We ran r²SCAN on La2Rh3CuSn4 [P-4m2, tetragonal] and found that its N(E_F) is 0.67 per eV per atom. We ran r2SCAN+U on NiPtSbO6 [P4_2nm, tetragonal] and found that its N(E_F) is 0.21 per eV per atom. When TiRh4Zn2Sn [P4/mmm, tetragonal] is calculated with r²SCAN, the N(E_F) is 0.30 per eV per atom. We ran r²SCAN on Nb14WMo [Cmmm] and found that its N(E_F) is 1.20 per eV per atom. When Zn3Ga [I4/mmm, tetragonal] is calculated with r²SCAN, the N(E_F) is 0.28 per eV per atom. We ran r²SCAN on HfCuAgZn [F-43m, cubic] and found that its N(E_F) is 0.34 per eV per atom. We ran r²SCAN on FeZn5 [Cmmm, orthorhombic] and found that its N(E_F) is 0.25 per eV per atom. We ran r²SCAN on Ta2MnFeIr2Zn2 [P-4m2, tetragonal] and found that its N(E_F) is 0.53 per eV per atom. When MnPt8Al2 [C2/m, monoclinic] is calculated with r²SCAN, the N(E_F) is 0.64 per eV per atom. We ran r²SCAN on Sr3In2Sn4 [C2/m] and found that its N(E_F) is 0.38 per eV per atom. We ran r²SCAN on Y2Al2SnSi [Amm2, orthorhombic] and found that its N(E_F) is 0.28 per eV per atom. We ran r²SCAN on SrCa3Mg3 [Cmmm, orthorhombic] and found that its N(E_F) is 0.73 per eV per atom.